DFT results

PBEsol on HSE06 geometries predicts that Ca on Sn's site in rutile SnO2 (space group P42/mnm) (charge -1, spin 1/2, about Cs symmetry, nucleus: Sn with 6 O at 1.99 to 2.12 Å, 2.12 Å from the atom with the most spin) (remark: the isotropic part lacks core polarization) has an isotropic ¹¹⁹Sn hyperfine coupling a of 153 MHz and an axial ¹¹⁹Sn hyperfine coupling b (A∥ = a + 2b) of 3.07 MHz.